DFT results

1. rubidium ferrate (Cmcm, #63), FM: PBEsol net moment 0.29 μB per atom
2. Mg2LaSmCu4 (P-6m2): LDA net moment 0.74 μB per atom
3. AlCo₃Ru₃ (R3m, #160), under uniaxial strain of -3.6% in the [0001] direction: BEEF-vdW (remark: not the ground state) net moment 0.62 μB per atom
4. Se₄VZn₂ (I-4, #82), +1.2% biaxial strain parallel to (001): r2SCAN net moment 0.14 μB per atom
5. MnPd (P4/mmm), at 3 GPa: OFR2 (remark: not the ground state) net moment 2.22 μB per atom
6. Mn₃Pd₇ (C2/m, #12), FM: r2SCAN net moment 1.42 μB per atom
7. GaMn₆Pb₅Zr (P-6m2, #187): PBEsol (remark: not the ground state) net moment 1.02 μB per atom
8. CoFe₆Ni (Cmmm, #65), strained +4.5% in shear between [010] and [100]: r2SCAN+rVV10 net moment 2.34 μB per atom
9. MnNi₂PtW₂ (P4mm, #99): r2SCAN (remark: not the ground state) net moment 0.66 μB per atom
10. Ni₅Pu (P6/mmm, #191), +0.5% biaxial strain parallel to (0001): HSE06 net moment 1.00 μB per atom
11. Nb₂Se₈TiW (Pmm2, #25): r2SCAN+rVV10 (remark: doubtful) net moment 0.13 μB per atom
12. VFeAs2 (Pmc21), spins parallel: r2SCAN net moment 0.75 μB per atom
13. ScCrO4 (I41/amd), started as Fddd: r2SCAN net moment 0.17 μB per atom
14. Al₂MnNi₃ (P-3m1, #164): PBEsol net moment 0.65 μB per atom
15. AuCsSe₃U (Cmcm, #63): LDA net moment 0.33 μB per atom
16. FePdPt₂ (Imm2, #44): LDA net moment 0.90 μB per atom
17. HfO₆TaV₂ (R3, #146), at the lattice parameters of TiTaV₂O₆: WC net moment 0.44 μB per atom
18. Fe₇O₁₂Si₂ (C2/c, #15): PBEsol net moment 1.43 μB per atom
19. Co₃Rh₂ (I4/mmm, #139), at a pressure of 6 GPa: OFR2 net moment 1.08 μB per atom
20. In₃O₆V (R3, #146), spins antiparallel between neighbouring (0001) planes: r2SCAN net moment 0.00 μB per atom
21. B19 TiAu (Pmma), -1.5% uniaxial strain along [010]: r2SCAN net moment 0.57 μB per atom
22. CdCsF₆NiRb (F-43m, #216), spins antiparallel between neighbouring (001) planes: HSE06 net moment 0.00 μB per atom
23. Sr3Ni2O5 (Immm): HSE06 net moment 0.00 μB per atom
24. MgVN2 (R-3m), spins alternating (11-20) planes: r2SCAN net moment 0.00 μB per atom
25. BiO₃V (Pm-3m, #221): r2SCAN+SOC (remark: not the ground state) net moment 0.32 μB per atom
26. Co3Ge (Cmcm), spins ferromagnetic: r2SCAN (remark: doubtful: it relaxed to a cell whose proportions differ from the given one's by over 8%) net moment 1.03 μB per atom
27. CoNi₃Pt₄ (I4/mmm, #139), at a pressure of 4.5 GPa: PBEsol net moment 0.67 μB per atom
28. perovskite potassium nickel trifluoride, +1.5% equibiaxial strain in (001), other strain components zero: PBEsol net moment 0.00 μB per atom
29. AgFeS2 (I-4): HSE06 net moment 0.00 μB per atom
30. CrCo3Te4 (P-43m): LDA net moment 0.11 μB per atom
31. B₂Cu₃Dy (P6/mmm, #191): r2SCAN net moment 0.88 μB per atom
32. CrLiS₂ (C2/m, #12), at a pressure of 3 GPa: mBJ net moment 0.00 μB per atom